Computed values

[r2SCAN] tetragonal CaPtAuGe2 (P4/nmm) (remark: metallic, and in good metals electrons carry most of the heat): bulk over shear modulus = 4.22, longitudinal sound speed = 3.76 km/s, transverse sound speed = 1.60 km/s, mean sound speed = 1.80 km/s, Debye temperature = 199 K, minimum lattice thermal conductivity = 0.53 W/(m K)
[r2SCAN] monoclinic BaLaF5 (C2/c): bulk over shear modulus = 3.80, longitudinal sound speed = 4.06 km/s, transverse sound speed = 1.79 km/s, mean sound speed = 2.02 km/s, Debye temperature = 236 K, minimum lattice thermal conductivity = 0.66 W/(m K)
[r2SCAN] hexagonal Ca3AuSn3Ge2 (P-62m) (remark: metallic, and in good metals electrons carry most of the heat): bulk over shear modulus = 5.42, longitudinal sound speed = 3.39 km/s, transverse sound speed = 1.30 km/s, mean sound speed = 1.48 km/s, Debye temperature = 151 K, minimum lattice thermal conductivity = 0.39 W/(m K)
[r²SCAN+rVV10] BiSeCl (Pnma): bulk over shear modulus = 1.97, longitudinal sound speed = 2.59 km/s, transverse sound speed = 1.43 km/s, mean sound speed = 1.59 km/s, Debye temperature = 159 K, minimum lattice thermal conductivity = 0.34 W/(m K)
[r2SCAN] tetragonal Co3RhIr12 (P4/mmm) (remark: metallic, and in good metals electrons carry most of the heat): bulk over shear modulus = 1.66, longitudinal sound speed = 5.48 km/s, transverse sound speed = 3.17 km/s, mean sound speed = 3.51 km/s, Debye temperature = 438 K, minimum lattice thermal conductivity = 1.1 W/(m K)
[r2SCAN] cubic Ba4Ir6O19 (I23): bulk over shear modulus = 2.51, longitudinal sound speed = 4.84 km/s, transverse sound speed = 2.47 km/s, mean sound speed = 2.77 km/s, Debye temperature = 338 K, minimum lattice thermal conductivity = 0.92 W/(m K)
[r2SCAN] CaMg5Sn6 (Immm) (remark: metallic, and in good metals electrons carry most of the heat): bulk over shear modulus = 3.49, longitudinal sound speed = 3.67 km/s, transverse sound speed = 1.67 km/s, mean sound speed = 1.88 km/s, Debye temperature = 194 K, minimum lattice thermal conductivity = 0.47 W/(m K)
[r2SCAN] monoclinic Mg3SeS2 (Cc): bulk over shear modulus = 2.82, longitudinal sound speed = 5.75 km/s, transverse sound speed = 2.82 km/s, mean sound speed = 3.17 km/s, Debye temperature = 328 K, minimum lattice thermal conductivity = 0.77 W/(m K)
[r2SCAN] tetragonal SrCoIrAs2 (I-4m2) (remark: metallic, and in good metals electrons carry most of the heat): bulk over shear modulus = 2.41, longitudinal sound speed = 3.80 km/s, transverse sound speed = 1.96 km/s, mean sound speed = 2.20 km/s, Debye temperature = 243 K, minimum lattice thermal conductivity = 0.59 W/(m K)
[r2SCAN] trigonal La2Cu7Al12 (P-3) (remark: metallic, and in good metals electrons carry most of the heat): bulk over shear modulus = 2.47, longitudinal sound speed = 5.49 km/s, transverse sound speed = 2.82 km/s, mean sound speed = 3.15 km/s, Debye temperature = 368 K, minimum lattice thermal conductivity = 0.95 W/(m K)
[r2SCAN] tetragonal Zr6MoPd (I4/mmm) (remark: metallic, and in good metals electrons carry most of the heat): bulk over shear modulus = 2.65, longitudinal sound speed = 4.73 km/s, transverse sound speed = 2.37 km/s, mean sound speed = 2.66 km/s, Debye temperature = 288 K, minimum lattice thermal conductivity = 0.70 W/(m K)
[r2SCAN] orthorhombic Y3MgPd2CuAl2 (Amm2) (remark: metallic, and in good metals electrons carry most of the heat): bulk over shear modulus = 2.45, longitudinal sound speed = 4.87 km/s, transverse sound speed = 2.50 km/s, mean sound speed = 2.80 km/s, Debye temperature = 307 K, minimum lattice thermal conductivity = 0.74 W/(m K)
[r2SCAN] hexagonal YFe3Co2 (P6/mmm) (remark: metallic, and in good metals electrons carry most of the heat): bulk over shear modulus = 2.14, longitudinal sound speed = 5.59 km/s, transverse sound speed = 3.00 km/s, mean sound speed = 3.35 km/s, Debye temperature = 409 K, minimum lattice thermal conductivity = 1.1 W/(m K)
[r2SCAN] Nb3V4Sn2 (P-3m1) (remark: metallic, and in good metals electrons carry most of the heat): bulk over shear modulus = 1.99, longitudinal sound speed = 5.53 km/s, transverse sound speed = 3.04 km/s, mean sound speed = 3.39 km/s, Debye temperature = 393 K, minimum lattice thermal conductivity = 0.98 W/(m K)
[r2SCAN] tetragonal Ba2CaAu3Sn4 (P-4m2) (remark: metallic, and in good metals electrons carry most of the heat): bulk over shear modulus = 2.91, longitudinal sound speed = 3.11 km/s, transverse sound speed = 1.51 km/s, mean sound speed = 1.70 km/s, Debye temperature = 166 K, minimum lattice thermal conductivity = 0.37 W/(m K)
[r2SCAN] orthorhombic YHfAu6 (Pmm2) (remark: metallic, and in good metals electrons carry most of the heat): bulk over shear modulus = 3.32, longitudinal sound speed = 3.47 km/s, transverse sound speed = 1.61 km/s, mean sound speed = 1.81 km/s, Debye temperature = 203 K, minimum lattice thermal conductivity = 0.53 W/(m K)
[r²SCAN+rVV10] monoclinic Ba2MgIn2P4 (C2/m): bulk over shear modulus = 1.85, longitudinal sound speed = 4.33 km/s, transverse sound speed = 2.43 km/s, mean sound speed = 2.70 km/s, Debye temperature = 273 K, minimum lattice thermal conductivity = 0.59 W/(m K)
[r²SCAN+rVV10] La6BiSb2As3 (C2/m) (remark: metallic, and in good metals electrons carry most of the heat): bulk over shear modulus = 1.68, longitudinal sound speed = 4.18 km/s, transverse sound speed = 2.40 km/s, mean sound speed = 2.67 km/s, Debye temperature = 250 K, minimum lattice thermal conductivity = 0.49 W/(m K)
[r2SCAN] Cu2AlS3 (Cc) (remark: metallic, and in good metals electrons carry most of the heat): bulk over shear modulus = 2.88, longitudinal sound speed = 5.75 km/s, transverse sound speed = 2.80 km/s, mean sound speed = 3.15 km/s, Debye temperature = 357 K, minimum lattice thermal conductivity = 0.92 W/(m K)
[r2SCAN] monoclinic Y2CoSn2 (C2/m) (remark: metallic, and in good metals electrons carry most of the heat): bulk over shear modulus = 1.68, longitudinal sound speed = 4.53 km/s, transverse sound speed = 2.61 km/s, mean sound speed = 2.90 km/s, Debye temperature = 301 K, minimum lattice thermal conductivity = 0.66 W/(m K)
[r²SCAN+U] monoclinic La2CoGeO6 (P21/c): bulk over shear modulus = 2.18, longitudinal sound speed = 6.17 km/s, transverse sound speed = 3.29 km/s, mean sound speed = 3.68 km/s, Debye temperature = 479 K, minimum lattice thermal conductivity = 1.4 W/(m K)
[r2SCAN] BaNi2In5 (Immm) (remark: metallic, and in good metals electrons carry most of the heat): bulk over shear modulus = 1.70, longitudinal sound speed = 3.83 km/s, transverse sound speed = 2.20 km/s, mean sound speed = 2.44 km/s, Debye temperature = 256 K, minimum lattice thermal conductivity = 0.57 W/(m K)
[r2SCAN] LaMgAgZn (F-43m) (remark: metallic, and in good metals electrons carry most of the heat): bulk over shear modulus = 2.87, longitudinal sound speed = 3.75 km/s, transverse sound speed = 1.83 km/s, mean sound speed = 2.05 km/s, Debye temperature = 216 K, minimum lattice thermal conductivity = 0.51 W/(m K)
[r2SCAN] LaBS3 (C2/m): bulk over shear modulus = 3.31, longitudinal sound speed = 4.67 km/s, transverse sound speed = 2.16 km/s, mean sound speed = 2.44 km/s, Debye temperature = 269 K, minimum lattice thermal conductivity = 0.69 W/(m K)
[r²SCAN+rVV10] orthorhombic Hf3CBi2 (Immm) (remark: metallic, and in good metals electrons carry most of the heat): bulk over shear modulus = 1.65, longitudinal sound speed = 3.00 km/s, transverse sound speed = 1.74 km/s, mean sound speed = 1.93 km/s, Debye temperature = 204 K, minimum lattice thermal conductivity = 0.45 W/(m K)
[r²SCAN+U] cubic BaVO3 (Pm-3m): bulk over shear modulus = 2.01, longitudinal sound speed = 6.80 km/s, transverse sound speed = 3.72 km/s, mean sound speed = 4.15 km/s, Debye temperature = 536 K, minimum lattice thermal conductivity = 1.5 W/(m K)
[r²SCAN+U] Sr4NiSb3O12 (Im-3m) (remark: metallic, and in good metals electrons carry most of the heat): bulk over shear modulus = 1.74, longitudinal sound speed = 6.56 km/s, transverse sound speed = 3.75 km/s, mean sound speed = 4.16 km/s, Debye temperature = 524 K, minimum lattice thermal conductivity = 1.4 W/(m K)
[r²SCAN+U] Nd2NiMnO6 (P21/c): bulk over shear modulus = 2.08, longitudinal sound speed = 6.33 km/s, transverse sound speed = 3.43 km/s, mean sound speed = 3.83 km/s, Debye temperature = 505 K, minimum lattice thermal conductivity = 1.4 W/(m K)
[r2SCAN] trigonal PdSnF6 (P-31c): bulk over shear modulus = 1.79, longitudinal sound speed = 3.76 km/s, transverse sound speed = 2.13 km/s, mean sound speed = 2.37 km/s, Debye temperature = 295 K, minimum lattice thermal conductivity = 0.78 W/(m K)
[r²SCAN+rVV10] monoclinic Bi3Te2Se2 (C2/m) (remark: metallic, and in good metals electrons carry most of the heat): bulk over shear modulus = 3.49, longitudinal sound speed = 2.49 km/s, transverse sound speed = 1.13 km/s, mean sound speed = 1.28 km/s, Debye temperature = 119 K, minimum lattice thermal conductivity = 0.26 W/(m K)
[r2SCAN] tetragonal Mg2InSn2 (P4/mbm) (remark: metallic, and in good metals electrons carry most of the heat): bulk over shear modulus = 4.34, longitudinal sound speed = 3.36 km/s, transverse sound speed = 1.41 km/s, mean sound speed = 1.60 km/s, Debye temperature = 163 K, minimum lattice thermal conductivity = 0.40 W/(m K)
[r²SCAN+U] tetragonal Cr4WF12 (I4/mmm): bulk over shear modulus = 2.54, longitudinal sound speed = 4.84 km/s, transverse sound speed = 2.46 km/s, mean sound speed = 2.76 km/s, Debye temperature = 333 K, minimum lattice thermal conductivity = 0.89 W/(m K)